Ba2GeTe5 (space group Cm); r2SCAN+rVV10; E_above_hull 90 meV atom⁻¹; cohesive energy 3.66 eV per atom; crystal density 5.41 g cm⁻³; formation energy per atom including spin-orbit coupling -1.029 eV per atom [measured: Ba2GeTe5 (orthorhombic): density = 5.863 g/cm³ (single crystal, X-ray density)]
CaIr2GaSi (space group P4/nmm); r²SCAN; B_0 157 GPa
WNi4Pt5 (space group P4/mmm); r2SCAN + SOC; magnetic anisotropy energy density 1.39 MJ/m³; E_MCA 0.29 meV per magnetic atom
Ca2CeZrAs4 (space group P2/m); r²SCAN; electron density-of-states effective mass 0.62 mₑ; N_C (300 K) 1.2e+19 cm⁻³; CB1–CB2 separation 0.01 eV; hole mass 0.63 mₑ; hole density-of-states effective mass 0.99 mₑ; VB effective density of states at 300 K 2.5e+19 cm⁻³
Ag5In (space group C2/m); r²SCAN; mean atoms-in-molecules (AIM) charge on Ag -0.09 e; mean atoms-in-molecules (AIM) charge on In 0.44 e
AgAu5In2 (space group Pbam); r²SCAN; closest Ag–Au contact distance 2.90 angstrom; closest Au–In contact distance 2.90 angstrom; Au–Au nearest-neighbor distance 2.92 angstrom
Mn3Fe3Ge2 (space group P-6m2); r²SCAN; μ_Fe 2.73 Bohr magnetons
Ba3Al2Ge4 (space group C2/m); r²SCAN; Fermi-level DOS projected onto Ba 5d orbitals (per eV per Ba atom) 0.33; Fermi-level DOS projected onto Al 3p orbitals (per eV per Al atom) 0.12; Fermi-level DOS projected onto Ge 4s orbitals (per eV per Ge atom) 0.013; Fermi-level DOS projected onto Ge 4p orbitals (per eV per Ge atom) 0.78
BaSr2AsN (space group P4/mmm); r2SCAN+rVV10; E_f -1.04 eV per atom
CaCo3V4O12 (space group P1); HSE; theoretical direct gap E_g^dir 2.35 eV
PbMgMnCl6 (space group P-31c); r2SCAN+U+rVV10; E_f -1.71 eV per atom
MnCo5 (space group Cmmm); r²SCAN; E_f -0.08 eV per atom
KMnZrSe3 (space group Cmcm); r2SCAN+rVV10; 3p orbital population per K atom (occupied states) 6.0; mean energy of the filled potassium 3p states measured from the Fermi level -14.98 eV; 3d orbital population per Mn atom (occupied states) 5.5; mean energy of the filled manganese 3d states measured from the Fermi level -3.37 eV; 4d orbital population per Zr atom (occupied states) 2.9; 4p orbital population per Se atom (occupied states) 4.8
Co3Bi2S2 (space group C2/m); HSE; theoretical VBM–CBM gap 0.00 eV
CaPtZn (space group P6_3/mmc); r²SCAN; Bader volume averaged over Ca sites 13.5 Å³; Bader volume averaged over Pt sites 31.2 Å³; Bader volume averaged over Zn sites 17.5 Å³
Sc8C3NS3 (space group R-3m); r²SCAN; shear modulus of elasticity 94.1 GPa; Young modulus 226 GPa; lateral contraction ratio ν 0.20; crystal density 3.59 g cm⁻³; hydrostatic bulk modulus 126 GPa; universal anisotropy index A^U 0.09